{"compound": "LiCa4F10", "space_group": "C2/m", "method": "r2SCAN", "F 2p electron count per atom (filled states)": 5.7, "DOS-weighted average of E − E_VBM over occupied F 2p states [eV]": -1.23}
{"compound": "FeHfMnTi", "space_group": "P4mm", "method": "r2SCAN", "Hf 5d electron count per atom (filled states)": 3.2, "centroid of the occupied Hf 5d PDOS (EF = 0) [eV]": -2.20, "Ti 3d electron count per atom (filled states)": 2.9, "centroid of the occupied Ti 3d PDOS (EF = 0) [eV]": -1.75, "Mn 3d electron count per atom (filled states)": 5.7, "centroid of the occupied Mn 3d PDOS (EF = 0) [eV]": -2.43}
{"compound": "Bi2O9SrTa2", "space_group": "Aea2", "method": "r2SCAN", "O 2p electron count per atom (filled states)": 5.0, "DOS-weighted average of E − E_VBM over occupied O 2p states [eV]": -2.31}
{"compound": "C8H20F4O4Te", "space_group": "P21", "method": "r2SCAN+rVV10", "C 2p electron count per atom (filled states)": 2.9, "DOS-weighted average of E − E_VBM over occupied C 2p states [eV]": -4.70, "H 1s electron count per atom (filled states)": 0.8, "DOS-weighted average of E − E_VBM over occupied H 1s states [eV]": -5.10, "O 2p electron count per atom (filled states)": 4.5, "DOS-weighted average of E − E_VBM over occupied O 2p states [eV]": -3.41}
{"compound": "O8RbS2Y", "space_group": "P2/c", "method": "r2SCAN", "O 2p electron count per atom (filled states)": 4.9, "DOS-weighted average of E − E_VBM over occupied O 2p states [eV]": -2.63}
{"compound": "MnRh", "space_group": "Cmmm", "method": "r2SCAN", "Mn 3d electron count per atom (filled states)": 5.5, "centroid of the occupied Mn 3d PDOS (EF = 0) [eV]": -2.97, "Rh 4d electron count per atom (filled states)": 8.4, "centroid of the occupied Rh 4d PDOS (EF = 0) [eV]": -2.66}
{"compound": "Rh5Ti6Zn", "space_group": "C2/m", "method": "r2SCAN", "Ti 3d electron count per atom (filled states)": 2.8, "centroid of the occupied Ti 3d PDOS (EF = 0) [eV]": -2.16, "Rh 4d electron count per atom (filled states)": 8.3, "centroid of the occupied Rh 4d PDOS (EF = 0) [eV]": -3.26, "Zn 3d electron count per atom (filled states)": 9.9, "centroid of the occupied Zn 3d PDOS (EF = 0) [eV]": -7.42}
{"compound": "Cl8IrK3Sn", "space_group": "Pmn2_1", "method": "r2SCAN+rVV10", "K 3p electron count per atom (filled states)": 6.0, "DOS-weighted average of E − E_VBM over occupied K 3p states [eV]": -12.59, "Sn 5s electron count per atom (filled states)": 1.4, "DOS-weighted average of E − E_VBM over occupied Sn 5s states [eV]": -7.22, "Sn 5p electron count per atom (filled states)": 1.7, "Ir 5d electron count per atom (filled states)": 7.6}
{"compound": "KNpO8S2", "space_group": "P-1", "method": "r2SCAN+U", "K 3p electron count per atom (filled states)": 6.0, "DOS-weighted average of E − E_VBM over occupied K 3p states [eV]": -12.60, "Np 6d electron count per atom (filled states)": 1.1, "DOS-weighted average of E − E_VBM over occupied Np 6d states [eV]": -6.16, "Np 5f electron count per atom (filled states)": 4.2, "DOS-weighted average of E − E_VBM over occupied Np 5f states [eV]": -0.13}
{"compound": "AsTe2Ti2", "space_group": "R-3m", "method": "r2SCAN+rVV10", "Ti 3d electron count per atom (filled states)": 2.9, "centroid of the occupied Ti 3d PDOS (EF = 0) [eV]": -2.43, "As 4s electron count per atom (filled states)": 1.6, "centroid of the occupied As 4s PDOS (EF = 0) [eV]": -11.83, "As 4p electron count per atom (filled states)": 3.9, "centroid of the occupied As 4p PDOS (EF = 0) [eV]": -3.94}
{"compound": "Y4AuInO", "space_group": "Cmcm", "method": "r2SCAN", "In 5p electron count per atom (filled states)": 2.7, "centroid of the occupied In 5p PDOS (EF = 0) [eV]": -1.50, "O 2p electron count per atom (filled states)": 4.9, "centroid of the occupied O 2p PDOS (EF = 0) [eV]": -5.91}
{"compound": "CuMg3Y", "space_group": "I4mm", "method": "r2SCAN", "Y 4d electron count per atom (filled states)": 2.4, "centroid of the occupied Y 4d PDOS (EF = 0) [eV]": -1.49, "Cu 3d electron count per atom (filled states)": 9.8, "centroid of the occupied Cu 3d PDOS (EF = 0) [eV]": -3.17}
{"compound": "CuKTe", "space_group": "P6_3/mmc", "method": "r2SCAN+rVV10", "Te 5p electron count per atom (filled states)": 5.0, "DOS-weighted average of E − E_VBM over occupied Te 5p states [eV]": -3.13}
{"compound": "CsF7Pb2", "space_group": "Cmmm", "method": "r2SCAN", "F 2p electron count per atom (filled states)": 5.6, "centroid of the occupied F 2p PDOS (EF = 0) [eV]": -3.88}
{"compound": "AlGaSe2Te2Zn", "space_group": "P1", "method": "r2SCAN+rVV10", "Te 5s electron count per atom (filled states)": 1.7, "DOS-weighted average of E − E_VBM over occupied Te 5s states [eV]": -10.78, "Te 5p electron count per atom (filled states)": 4.5, "DOS-weighted average of E − E_VBM over occupied Te 5p states [eV]": -2.19, "Se 4p electron count per atom (filled states)": 4.7, "DOS-weighted average of E − E_VBM over occupied Se 4p states [eV]": -2.80}
{"compound": "MoSiZr", "space_group": "I4/mmm", "method": "r2SCAN", "Zr 4d electron count per atom (filled states)": 3.1, "centroid of the occupied Zr 4d PDOS (EF = 0) [eV]": -2.39, "Mo 4d electron count per atom (filled states)": 5.3, "centroid of the occupied Mo 4d PDOS (EF = 0) [eV]": -3.06, "Si 3p electron count per atom (filled states)": 3.0, "centroid of the occupied Si 3p PDOS (EF = 0) [eV]": -3.48}
{"compound": "GeIn2MgN4", "space_group": "I-42m", "method": "r2SCAN", "Ge 4p electron count per atom (filled states)": 1.3, "DOS-weighted average of E − E_VBM over occupied Ge 4p states [eV]": -3.75, "N 2p electron count per atom (filled states)": 4.4, "DOS-weighted average of E − E_VBM over occupied N 2p states [eV]": -2.20}
{"compound": "TlAgHfS3", "space_group": "P21/m", "method": "r2SCAN", "S 3p electron count per atom (filled states)": 4.7, "DOS-weighted average of E − E_VBM over occupied S 3p states [eV]": -2.71}
{"compound": "YMnTeO6", "space_group": "C2/c", "method": "r2SCAN+U", "Y 4d electron count per atom (filled states)": 1.0, "DOS-weighted average of E − E_VBM over occupied Y 4d states [eV]": -4.12, "Mn 3d electron count per atom (filled states)": 4.9, "DOS-weighted average of E − E_VBM over occupied Mn 3d states [eV]": -3.78, "Te 5s electron count per atom (filled states)": 0.7, "DOS-weighted average of E − E_VBM over occupied Te 5s states [eV]": -10.27}
{"compound": "Ca2IrZn", "space_group": "R3m", "method": "r2SCAN+rVV10", "Ir 5d electron count per atom (filled states)": 8.8, "centroid of the occupied Ir 5d PDOS (EF = 0) [eV]": -2.14, "Zn 3d electron count per atom (filled states)": 10, "centroid of the occupied Zn 3d PDOS (EF = 0) [eV]": -7.29}
{"compound": "Ac3Rb4Se8Y", "space_group": "R-3m", "method": "r2SCAN+rVV10", "Se 4p electron count per atom (filled states)": 4.8, "DOS-weighted average of E − E_VBM over occupied Se 4p states [eV]": -1.02}
{"compound": "InOY2Zr", "space_group": "P4/mmm", "method": "r2SCAN", "In 5p electron count per atom (filled states)": 2.5, "centroid of the occupied In 5p PDOS (EF = 0) [eV]": -2.26, "O 2p electron count per atom (filled states)": 4.8, "centroid of the occupied O 2p PDOS (EF = 0) [eV]": -6.87}
{"compound": "LaMgRhSn2", "space_group": "P4/nmm", "method": "r2SCAN", "Sn 5s electron count per atom (filled states)": 1.4, "centroid of the occupied Sn 5s PDOS (EF = 0) [eV]": -7.64, "Sn 5p electron count per atom (filled states)": 3.1, "centroid of the occupied Sn 5p PDOS (EF = 0) [eV]": -2.56}
{"compound": "buetschliite-type K2MnO6Se2", "method": "r2SCAN+U", "K 3p electron count per atom (filled states)": 6.0, "DOS-weighted average of E − E_VBM over occupied K 3p states [eV]": -12.93, "Mn 3d electron count per atom (filled states)": 5.2, "DOS-weighted average of E − E_VBM over occupied Mn 3d states [eV]": -2.32, "Se 4p electron count per atom (filled states)": 2.1, "DOS-weighted average of E − E_VBM over occupied Se 4p states [eV]": -5.76}
{"compound": "ZnRu(NH3)4(NO)(OH)Cl4", "space_group": "Cmc21", "method": "r2SCAN+rVV10", "N 2p electron count per atom (filled states)": 3.9, "DOS-weighted average of E − E_VBM over occupied N 2p states [eV]": -5.78, "H 1s electron count per atom (filled states)": 0.4, "DOS-weighted average of E − E_VBM over occupied H 1s states [eV]": -6.55, "Cl 3p electron count per atom (filled states)": 5.7, "DOS-weighted average of E − E_VBM over occupied Cl 3p states [eV]": -1.45}
{"compound": "Fr3KO6Te2", "space_group": "P-3m1", "method": "r2SCAN+rVV10", "K 3p electron count per atom (filled states)": 6.0, "DOS-weighted average of E − E_VBM over occupied K 3p states [eV]": -11.45, "Te 5s electron count per atom (filled states)": 1.2, "DOS-weighted average of E − E_VBM over occupied Te 5s states [eV]": -8.00, "Te 5p electron count per atom (filled states)": 2.1, "DOS-weighted average of E − E_VBM over occupied Te 5p states [eV]": -3.44}
{"compound": "Cu7Ga2Zn2", "space_group": "Imm2", "method": "r2SCAN", "Ga 4p electron count per atom (filled states)": 3.0, "centroid of the occupied Ga 4p PDOS (EF = 0) [eV]": -3.90}
{"compound": "antimonselite (Sb2Se3)", "method": "r2SCAN+rVV10", "Sb 5s electron count per atom (filled states)": 1.9, "DOS-weighted average of E − E_VBM over occupied Sb 5s states [eV]": -8.76, "Sb 5p electron count per atom (filled states)": 2.6, "Se 4p electron count per atom (filled states)": 4.4, "DOS-weighted average of E − E_VBM over occupied Se 4p states [eV]": -2.64}
{"compound": "AgLaSn2", "space_group": "P4/nmm", "method": "r2SCAN", "Sn 5s electron count per atom (filled states)": 1.5, "centroid of the occupied Sn 5s PDOS (EF = 0) [eV]": -6.92, "Sn 5p electron count per atom (filled states)": 2.7, "centroid of the occupied Sn 5p PDOS (EF = 0) [eV]": -1.93}
{"compound": "CdLa2O2Se2", "space_group": "P4_2/nmc", "method": "r2SCAN", "O 2p electron count per atom (filled states)": 4.7, "DOS-weighted average of E − E_VBM over occupied O 2p states [eV]": -2.68, "Se 4p electron count per atom (filled states)": 5.0, "DOS-weighted average of E − E_VBM over occupied Se 4p states [eV]": -1.59}
{"compound": "Pr2(C2O4)3·6H2O", "space_group": "P-1", "method": "r2SCAN+rVV10", "O 2p electron count per atom (filled states)": 4.8, "DOS-weighted average of E − E_VBM over occupied O 2p states [eV]": -3.52}
{"compound": "Li2Se3Si", "space_group": "Cmc2_1", "method": "r2SCAN", "Si 3p electron count per atom (filled states)": 2.2, "Se 4p electron count per atom (filled states)": 4.8, "DOS-weighted average of E − E_VBM over occupied Se 4p states [eV]": -1.81}